Formula & Case & Theory & Remark & Result \\
\hline
midpoint configuration between AbC AcB and AbC BaC in antiparallel-stacked bilayer HfSe$_{2}$ & at 2 GPa vertical pressure, sites listed from the bottom up, capitals for anions & rev-vdW-DF2 & not checked against measurements; sensitive to the choice of valence shells & energy (enthalpy) relative to AbC AcB stacking 25.27 meV per unit cell; interlayer spacing between the facing atomic planes 2.962 Å \\
midpoint configuration between AbC AcB and AbC BaC in antiparallel-stacked bilayer ZrSe$_{2}$ & at 4 GPa vertical pressure, sites listed from the bottom up, capitals for anions & optB86b-vdW & not checked against measurements; sensitive to the choice of valence shells & energy (enthalpy) relative to AbC AcB stacking 36.45 meV per unit cell; interlayer spacing between the facing atomic planes 2.787 Å \\
antiparallel bilayer PtS$_{2}$ with eclipsed interfacial anions (AbC CbA stacking) & at 8 GPa vertical pressure, sites listed from the bottom up, capitals for anions & DFT (LDA) & not checked against measurements & energy (enthalpy) relative to AbC AcB stacking 569.87 meV per unit cell; interlayer spacing between the facing atomic planes 3.015 Å \\
midpoint configuration between AbC AcB and AbC BaC in antiparallel-stacked bilayer PtSe$_{2}$ & at 1 GPa vertical pressure, sites listed from the bottom up, capitals for anions & optB86b-vdW & not checked against measurements; sensitive to the choice of valence shells & energy (enthalpy) relative to AbC AcB stacking 40.78 meV per unit cell; interlayer spacing between the facing atomic planes 2.822 Å \\
antiparallel bilayer SnSe$_{2}$ with eclipsed interfacial anions (AbC CbA stacking) & at 8 GPa vertical pressure, sites listed from the bottom up, capitals for anions & optB86b-vdW & not checked against measurements; sensitive to the choice of valence shells & energy (enthalpy) relative to AbC AcB stacking 657.98 meV per unit cell; interlayer spacing between the facing atomic planes 3.162 Å \\
midpoint configuration between AbC AcB and AbC BaC in antiparallel-stacked bilayer SnS$_{2}$ & at 4 GPa vertical pressure, sites listed from the bottom up, capitals for anions & rev-vdW-DF2 & not checked against measurements; sensitive to the choice of valence shells & energy (enthalpy) relative to AbC AcB stacking 58.20 meV per unit cell; interlayer spacing between the facing atomic planes 2.625 Å \\
antiparallel bilayer HfS$_{2}$ with eclipsed interfacial anions (AbC CbA stacking) & at 4 GPa vertical pressure, sites listed from the bottom up, capitals for anions & HSE06-D3(BJ) on r2SCAN+rVV10 geometries & not checked against measurements; sensitive to the layer spacing, which this method didn't relax & energy (enthalpy) relative to AbC AcB stacking 223.00 meV per unit cell \\